Simulation summary

compound, symmetry, functional, energy of formation [eV per atom]
orthorhombic GaZn₃Ir₂Fe₄Ru₂Ti₄, Fmm2, DFT-PBEsol, -0.39
Ti4Co3Ni, Amm2, SevenNet-0 (machine-learned potential), -0.42
trigonal Ca₄Sr₂Ba, P3m1, DFT-PBEsol, 0.03
tetragonal NbZr₂Hf₂N₅, I4mm, MACE-MPA-0 (machine-learned potential), -1.63